With r2SCAN+rVV10, we obtain for AsH₃ adsorbed on bare bixbyite-structured Y₂O₃(111) (molecular adsorption, coverage 0.52 nm⁻²) (remark: not checked against measurements; at best metastable, as a reacted form is lower in r2SCAN+rVV10) an adsorption energy (negative if bound) of -0.58 eV.
Calculations on S-substitutional As in freestanding ML 2H-MoS₂ with rev-vdW-DF2 yield a favored charge state with the Fermi energy at the gap centre of -1 e.
Calculations on an O atom (bonded to 2 Ga and 2 Zn at 1.92 to 2.13 Å) in amorphous In-Ga-Zn oxide (In:Ga:Zn = 2:2:1) (defect-free, quenched sample 6) with r2SCAN with semicore states (remark: such values missed their lab check; a learned potential made the glass) yield an oxygen-17 quadrupolar coupling C_Q of -3.32 MHz.
Calculations on antipolar Pbca HfO₂ co-doped with 3.12% La and 3.12% Sc on the cation sublattice and charge-compensated by 1.56% vacancies on the O sublattice (relaxed lattice parameters and positions (zero stress), one Hf₃₀LaScO₆₃ SQS, no configurational averaging) with HSE06 on r2SCAN+rVV10 geometries (remark: not checked against measurements) yield a ΔE relative to the polar Pca2_1 phase of -12.9 meV per formula unit.